Simulation summary

formula  space group  system  functional  remark  result
Se2Ta  Cm, monoclinic  -  vdW-DF-cx  -  density of states within about 0.4 eV of the Fermi level 0.563 states/eV per atom
CaMg2S3  P-3m1, trigonal  neutral Mg self-interstitial (Mg_i), 24-atom cell  r2SCAN  doubtful: the moment doesn't fit the electron count, so bands are partly filled on this k-mesh  net spin moment of the cell 1.778 μB; largest spin moment on one atom 0.194 μB
O4WY  Cmmm, orthorhombic  -  r2SCAN  -  density of states within about 0.2 eV of the Fermi level 0.404 states/eV per atom
Pd4Si4Sr  -  (100) thin film, about 8 Å thick (on the ordered crystal's own axes), with Pt for the outermost Pd  PBEsol  -  work function 4.45 eV